DFT results

DFT-PBEsol run on D03 Cu3Al, Zr_Al, 1 out of 8 finished: substitution energy = 1.22 eV
WC run on rhombohedral LiFeO3 in R-3, neutral H_i, 40-atom supercell, elemental reference states (remark: doubtful: it includes the strain energy of another functional's geometry) finished: formation energy = -1.13 eV
DFT-PBEsol run on rhombohedral sodium hydrogen sulfide (NaHS) in R3m, P_S, 1 out of 12 finished: net spin moment of the cell = 1 μB, largest spin moment on one atom = 0.110 μB
hybrid DFT (HSE06) run on rhombohedral potassium hexafluoroiridate(V) (KIrF6) in R-3m finished: volume = 16.1 Å³ per atom
PET-OMat-S (machine-learned potential) run on tetragonal CaB2C2 in I4/mcm, Na_Ca, 1 out of 8 finished: substitution energy = 2.08 eV
DFT (r2SCAN) run on monoclinic Sc9Hf6As2N10 in Cm, dopants close together (remark: doubtful) finished: interaction energy of the pair (negative for attraction) = -1.426 eV
PET-OMAD-S+D3(BJ) (machine-learned potential) run on NbW2ReSe8 in Imm2, neutral Se vacancy (site 2 of 4), 24-atom cell, from the pure elements finished: formation energy = 2.80 eV
hybrid DFT (HSE06) run on monoclinic Cu2InAlS2Se2 in C2, (100) surface, thickness t = 8.3 Å finished: theoretical band gap = 2.00 eV
DFT (r2SCAN) run on monoclinic Y4PtSe2S in P2/m, La_Y (next to 2 Pt, 1 S and 3 Se), 1 out of 16 finished: substitution energy = -0.08 eV
hybrid DFT (HSE06) run on Ni2SeS3, neutral Ni vacancy (next to 6 S) in a sheet, 36-atom cell, from the pure elements finished: formation energy = 2.96 eV
DFT (r2SCAN) run on monoclinic Sr2Pt2Al3 in C2/m finished: density of states within about 0.2 eV of the Fermi level = 0.381 states/eV per atom
DFT (r2SCAN) run on orthorhombic Hg3STe2 in Imm2, (100) surface, thickness t = 8.9 Å finished: mean distance to the nearest neighbour = 2.598 Å, distance between the film's outermost nuclei = 7.459 Å, shortest distance between two atoms = 2.478 Å
MACE-MPA-0 (machine-learned potential) run on Co4Pt5Ni in P4/mmm, (110) surface, 3.8 Å film finished: surface energy = 2.03 J/m²
DFT-PBEsol run on orthorhombic Y3Ni2Si2 in Immm finished: volume = 19.5 Å³ per atom
HSE06+D3(BJ) run on HfZrSe2Te2 in P3m1, neutral Te-on-Se antisite (site 2 of 4), 48-atom cell, from the pure elements (remark: doubtful: it includes the strain energy of another functional's geometry) finished: formation energy = 0.63 eV
DFT-PBEsol run on rhombohedral Pd3AgSe6 in R3 (remark: doubtful) finished: density of states within about 0.4 eV of the Fermi level = 0.449 states/eV per atom
DFT-PBEsol run on tetragonal V2NbTa2C5 in I4/mmm, (110) surface, thickness t = 8.7 Å finished: density of states within about 0.2 eV of the Fermi level = 0.519 states/eV per atom
hybrid DFT (HSE06) run on BaPtTeO6 in P312, (11-20) surface, 5.3 Å film (remark: doubtful: the cells may differ in a second way, such as a distortion that only some of them made, so their differences needn't come from the stated change) finished: theoretical band gap = 1.56 eV
DFT (r2SCAN) run on monoclinic WMo4S4Se6 in Cm, 2D form, 2-layer finished: electron effective mass = 0.47 electron masses
DFT-PBEsol run on rhombohedral HfTiN2 in R3m, neutral v_N (next to 3 Hf and 1 Ti), 28-site supercell finished: density of states within about 0.4 eV of the Fermi level = 0.432 states/eV per atom
hybrid DFT (HSE06) run on monoclinic Mn3Co2IrSi6 in C2/m finished: theoretical band gap = 0.00 eV
HISS run on RuAsP in P2/m finished: theoretical widest gap near the Fermi level = 0.913 eV, theoretical gap between filled and empty levels = 0.913 eV; vs experiment: RuAsP (phase not stated): optical gap = 0.8 eV (298 K, approximate, sintered powder, diffuse reflectance)
DFT (r2SCAN) run on LiHg2AlSe4 in I-4, neutral Hg-on-Li antisite, 40-atom cell finished: mean outward shift of the defect site's first shell of neighbours = 0.142 Å, largest shift of a host atom = 0.156 Å
DFT (r2SCAN) run on cubic Rb2ZrBr6 in Fm-3m, (111) surface, thickness t = 6.1 Å finished: ionization energy = 6.74 eV